Calculations on an O atom (neighbours Ga at 1.80 Å (which has 4 O), Ga at 1.92 Å (5 O), In at 2.05 Å (6 O); 3.41 Å from the defect) at an O vacancy (charge +2; the missing O was bonded to 2 Ga and 1 Zn; nearest metals Ga at 2.3 Å, Zn at 2.6 Å, Ga at 3.0 Å, Ga at 3.4 Å and Zn at 3.4 Å) in InGaZnO4 in the amorphous phase with r²SCAN (remark: such values missed their lab check; a learned potential made the glass) yield a nuclear quadrupole coupling constant C_Q of ¹⁷O of 4.56 MHz and an asymmetry ηQ of the quadrupole coupling tensor of 0.23.